Computed values

GGA-PBEsol run on CaPdNi (space group Imma) finished: lowest q = 0 optical phonon frequency ν_opt (minus sign if imaginary) = 96.14 1/cm
PET-MAD-S 1.6 (machine-learned potential) run on AlCd2 (space group Immm, No. 71) finished: volume per atom = 19.9 Å^3/atom